First-principles data

PBEsol ΔSCF on HSE06 geometries predicts that an Al atom (bonded to 4 O at 1.73 to 1.86 Å; 1.9 Å from the defect's centre; 0.2 Å into the amorphous InGa3Zn2O8 from the interface) at N on O's site with added H (charge +4; spin moment 2 μB; 0.4 Å into the amorphous InGa3Zn2O8 from the interface) in a stack of amorphous InGa3Zn2O8 with an amorphous Al2O3 overlayer (remark: atoms' shifts narrowly missed their lab check; one small model of the interface; the mean of any spin-split line; includes a wider rearrangement of the stack; an unsure alignment; the frozen core made Al's shifts 12% off in test molecules) has a change in the same atom's Al 2p binding energy on introducing the defect of 0.22 eV.
LAK on r2SCAN geometries gives a Ga atom (bonded to 4 O; 3.30 Å from the defect) at an O vacancy (charge +2; the missing O was bonded to 1 In and 2 Ga; nearest metals Ga at 2.1 Å, Ga at 2.3 Å, In at 2.4 Å, Ga at 3.1 Å and Ga at 3.2 Å) in amorphous In-Ga oxide (In:Ga = 1:5) (remark: such values missed their lab check; a learned potential made the glass; includes a lasting rearrangement of the glass; the sign means little, as η is near 1) a nuclear quadrupole coupling constant C_Q of ⁷¹Ga of -18.7 MHz.
DFT (r2SCAN) gives Mg,W-codoped polar orthorhombic ZrO2 (Pca2₁) with 6.25% Mg and 6.25% W on the cation sites (stress-free, one quasi-random Zr28Mg2W2O64 cell, single domain, axis 1 the long one and 3 along the polarization as counted from fluorite) (remark: not checked against measurements) a piezoelectric coefficient d33 of -2.5 pm/V, a piezoelectric coefficient d31 of -8.8 pm/V, a piezoelectric coefficient d32 of -2.6 pm/V, a piezoelectric coefficient d15 of -6.3 pm/V, a piezoelectric coefficient d24 of 8.8 pm/V and a thin-film piezoelectric coefficient d33,f along c, substrate-clamped of -5.08 pm/V.
DFT (r2SCAN) predicts that Co on Al's site in α-Al2O3 (space group R-3c) (net spin 0 μB at charge 0 and 1 μB at charge -1, in a metastable form at charge -1) (remark: a lower electronic state was found; from an extrapolated curve; such barriers missed their lab check, and real ones can be far lower) has a classical barrier to electron trapping by the defect in charge state 0, from configuration-coordinate curves of 0.86 eV.